First-principles data

At the r²SCAN level, YAg3 (Pmmn) shows a mean Bader charge (Y) of 1.72 e and a mean Bader charge (Ag) of -0.57 e. According to r²SCAN, Ta2CrRu5B2 (P4/mbm) has a mean Bader charge (Ta) of 1.46 e, a mean Bader charge (Cr) of 0.82 e, a mean Bader charge (Ru) of -0.63 e and a mean Bader charge (B) of -0.29 e. According to r²SCAN, Ta3Ru (Cmcm) has a mean Bader charge (Ta) of 0.46 e and a mean Bader charge (Ru) of -1.37 e. According to r2SCAN+rVV10, Ag2HgSiTe4 (I-42m) has a mean Bader charge (Ag) of 0.13 e, a mean Bader charge (Hg) of 0.20 e, a mean Bader charge (Si) of 0.89 e and a mean Bader charge (Te) of -0.34 e. At the r2SCAN+rVV10 level, C14H10ClNO6 (P-1) shows a mean Bader charge (C) of 0.42 e, a mean Bader charge (H) of 0.31 e, a mean Bader charge (O) of -1.22 e, a mean Bader charge (N) of -1.33 e and a mean Bader charge (Cl) of -0.24 e. According to r²SCAN, PbHfSi2O7 (C2) has a mean Bader charge (Pb) of 1.49 e, a mean Bader charge (Hf) of 2.79 e, a mean Bader charge (Si) of 3.32 e and a mean Bader charge (O) of -1.56 e. According to r²SCAN, copper(III) fluoride (R-3c) has a mean Bader charge (Cu) of 1.79 e and a mean Bader charge (F) of -0.60 e. According to r²SCAN, TaW4Mo (P2_1/m) has a mean Bader charge (Ta) of 0.75 e, a mean Bader charge (W) of -0.14 e and a mean Bader charge (Mo) of -0.17 e. According to r²SCAN, Mg4In2Sn3 (P-1) has a mean Bader charge (Mg) of 1.43 e, a mean Bader charge (In) of -1.03 e and a mean Bader charge (Sn) of -1.22 e. According to r2SCAN+U, CuPtGaO4 (Imma) has a mean Bader charge (Cu) of 0.79 e, a mean Bader charge (Pt) of 1.54 e, a mean Bader charge (Ga) of 1.97 e and a mean Bader charge (O) of -1.07 e. According to r²SCAN, Li2MnNpS4 (P2/m) has a mean Bader charge (Li) of 0.91 e, a mean Bader charge (Mn) of 1.29 e, a mean Bader charge (Np) of 2.02 e and a mean Bader charge (S) of -1.28 e. According to r2SCAN+rVV10, niobium oxytrifluoride (Cmcm) has a mean Bader charge (Nb) of 3.07 e, a mean Bader charge (O) of -1.07 e and a mean Bader charge (F) of -0.67 e.